First-principles data

When a neutral nitrogen-on-carbon antisite (N<sub>C</sub>) in a sheet of CoC<sub>4</sub>N<sub>2</sub>H<sub>4</sub>Cl<sub>2</sub> (26-atom simulation cell) is calculated with DFT-PBEsol (remark: doubtful), the ionization energy is 4.2 eV.
When a La2 O5 Te2 Zr2(101) slab (I4/mmm, no. 139) (12.2 Å thick film) is calculated with N12, the ionization energy is 3.1 eV.
We ran DFT-r2SCAN on a Ba1 N4 W1 Zr1(100) slab (P2<sub>1</sub>/m, no. 11) (10.9 Å thick film) and found that its ionization energy is 4.9 eV.
When a two-dimensional structure of S3 Sb2 (P2<sub>1</sub>/m, no. 11) (N = 3 layers) is calculated with EV93, the ionization energy is 4.7 eV.
We ran TASK on a Hg1 Po1(10-10) slab (P3<sub>1</sub>21, no. 152) (13.3 Å thick film) and found that its ionization energy is 4.5 eV.
We ran MS-PBEl on a Bi1 Cd1 Cl1 S2(110) slab (C2/m, no. 12) (11.3 Å thick film) and found that its ionization energy is 6.1 eV.
When the (110) surface of InGaNAs (Pmc21) (16.4 Å film) is calculated with N12, the ionization energy is 4.8 eV.
We ran HSEsol+SOC on a sheet of Bi2Sb4STe8 (Cm) (1 layer) and found that its ionization energy is 5.3 eV.
When an Ac1 Na1 Pb2 S4(100) slab (I4/mmm, no. 139) (8.9 Å thick film) is calculated with DFT-PBEsol, the ionization energy is 4.4 eV.
When the (11-20) surface of SrRu2O6 (P-31m) (10.5 Å film) is calculated with DFT-r2SCAN, the ionization energy is 5.2 eV.
When a Ga1 Na1 Si1(11-20) slab (P6<sub>3</sub>/mmc, no. 194) (4.1 Å thick film) is calculated with HISS, the ionization energy is 3.6 eV.
We ran DFT-HSE06 on a chalcopyrite CuBSe<sub>2</sub>(110) slab (3.7 Å thick film) and found that its ionization energy is 6.4 eV.
We ran DFT-HSE06 on the (10-10) surface of In2S (P31m) (17.1 Å film) and found that its ionization energy is 4.2 eV.
When a H6 Rb3 Rh1(110) slab (Fm-3m, no. 225) (6.1 Å thick film) is calculated with DFT-PBEsol, the ionization energy is 3.2 eV.
We ran DFT-r2SCAN on a two-dimensional structure of Hf2 Pt1 Se10 Sn2 (Cm, no. 8) (N = 2 layers) and found that its ionization energy is 6.0 eV.
We ran DFT-r2SCAN on the (010) surface of CsK2Br3 (Immm) (13.7 Å film) and found that its ionization energy is 6.1 eV.